Within rev-vdW-DF2, the band of the Mo-O stretch of O bonded to Mo and Si (mixed with the Si-O stretch of O bonded to Mo and Si; one mode per cell) at the reacting site before the step O-MoCl4* + AlEt3 → O-MoEtCl3* + AlEt2Cl (earlier: MoCl5 binds at O-H and loses Cl as HCl) on α-cristobalite SiO2(101) slab bearing 4.9 single silanols (≡Si-OH) per square nanometer of surface (simulation cell of 1.6 nm²) (remark: not checked against measurements) is found to have an infrared band strength per cell for out-of-plane polarisation of 350 km/mol.